At the BEEF-vdW on rev-vdW-DF2 geometries level, an ordered monolayer of the carboxylic acid C13H10O2 (R-COOH → RCOO* + ½ H2, R = biphenyl-4-yl) on bare Pt(111) (3.75 molecules per nm², 1 per cell) (remark: not checked against measurements) shows a grafting energy per molecule from the vapour onto the ungrafted surface (favourable when negative) of -0.37 eV and a work function of the unfunctionalized surface of 5.92 eV.
According to r²SCAN+rVV10 on rev-vdW-DF2 geometries, an ordered monolayer of the thiol C6H5F9S (R-SH → RS* + H*, R = 1H,1H,2H,2H-perfluorohexyl, H* on a surface anion) on bare GaN(10-10) (2.03 molecules per nm², 1 per cell) (remark: not checked against measurements) has a grafting energy per molecule from the vapour onto the ungrafted surface (favourable when negative) of -3.50 eV.